Computed values

Within PBEsol, a neutral Hf vacancy (site 2 of 2) in Hf2Zr3TiN6 (P3m1) (48-atom cell) is found to have a mean outward shift of the defect site's first shell of neighbours of 0.102 Å and a largest shift of a host atom of 0.103 Å. Within PBEsol, Ta5NbCN2 (P1) (remark: doubtful: it includes the strain energy of another functional's geometry) is found to have an energy of mixing from Ta5NbN3 and Ta5NbC3 in the Cm structure of -25.43 meV/atom. Within MEAM (force field), PdNi3 (P21/m) is found to have a lowest optical phonon at the zone centre (negative if imaginary) of 139.2 cm⁻¹. The neutral point defect Au_Ca in Ca2AuAs (Immm) (biaxially strained by -3% in the (110) plane (ordered-cell indices), supercell of 32 atoms, chemical potentials of the pure elements) was studied in MACE-MPA-0 (machine-learned potential), where its formation energy equals 1.7 eV. A neutral C-on-Sn antisite in Nb2CSn MAX phase (P63/mmc) (32-atom cell) was studied in r2SCAN, where its density of states within about 0.4 eV of the Fermi level equals 0.440 states/eV per atom. Within SevenNet-0 (machine-learned potential), HfZrN (Cmmm) is found to have a lowest optical phonon at the zone centre (negative if imaginary) of -38.05 cm⁻¹. Within PBEsol, the neutral point defect V_Si in ordered Ge0.75Si0.25 (P-4m2) (calculated in a cell of 32 atoms) (remark: doubtful) is found to have a net spin moment of the cell of 0.367 μB and a largest spin moment on one atom of 0.012 μB. Within AM05, Au substituting for Pd (8-fold site) in CaPd5 (P6/mmm) (1 in 30) (remark: doubtful: it includes the strain energy of another functional's geometry) is found to have a substitution energy of -0.2 eV.